At the r2SCAN level, the (N_O–Si_Y) defect complex in bixbyite O₃Y₂ (charge state 0, at the Y site coordinated by 6 O at 2.25–2.33 Å) (remark: such values missed their lab check, which had only other elements) shows an Y 3d binding energy shift from the defect-free crystal in the initial-state approximation, for one atom 3.0 Å from the defect centre (lower value of 2 site types at this distance) of -0.23 eV, an initial-state ΔEB(Y 3d) w.r.t. perfect crystal (one atom at r = 3.0 Å from defect center, higher-valued of 2 site types at this r) of -0.08 eV, an initial-state Y 3d core-level binding energy shift relative to the pristine crystal for an atom 3.1 Å from the defect center of 0.14 eV, an initial-state Y 3d core-level binding energy shift relative to the pristine crystal for an atom 3.6 Å from the defect center of -0.11 eV, an initial-state Y 3d core-level binding energy shift relative to the pristine crystal for an atom 3.7 Å from the defect center of -0.09 eV and an initial-state Y 3d core-level binding energy shift relative to the pristine crystal for an atom 4.9 Å from the defect center of 0.47 eV.